DFT results

MnPd3Zn2 (space group P2/m), (001) surface
functional: r2SCAN meta-GGA
remark: on (001), next to Pd and Zn
energy of H2S's fragments side by side in r2SCAN: -0.50 eV